DFT results

Task: estimate the PBEsol result for ScHfIrCo (F-43m).
Answer: bulk elastic modulus 173 GPa

Q: What does PET-MAD-S 1.6+D3(BJ) (machine-learned potential) give for Zn8Te3Se5 (Cm)?
A: The bulk elastic modulus is 31 GPa.

Task: estimate the PBEsol result for RbCsI2Cl12 (R-3m).
Answer: bulk elastic modulus 8 GPa

Task: estimate the PBEsol result for MoW8Nb2 (C2/m).
Answer: bulk elastic modulus 291 GPa

Task: estimate the PBEsol result for Au5Cu2 (C2/c).
Answer: bulk elastic modulus 169 GPa

Task: estimate the PET-OMat-S (machine-learned potential) result for Co3Fe13 (P4/mmm).
Answer: bulk elastic modulus 156 GPa

Q: What does PET-OMat-S (machine-learned potential) give for Cu6PtNi3Sc6 (P-6)?
A: The bulk elastic modulus is 98 GPa.

Q: What does rVV10 give for BiTeSe4 (P-1)?
A: The bulk elastic modulus is 37 GPa.

Q: What does HSE06 give for Ba3SrCu2Si4O14 (Cm)?
A: The bulk elastic modulus is 92 GPa.

Q: What does PBEsol give for Zn3Pt3PdMn (Pmmm)?
A: The bulk elastic modulus is 191 GPa.

Q: What does PET-OMat-S+D3(BJ) (machine-learned potential) give for HfAgLiBa2S5 (P-1)?
A: The bulk elastic modulus is 48 GPa.

Q: What does PBEsol give for Ga2AlZr6N3 (C2/m)?
A: The bulk elastic modulus is 150 GPa.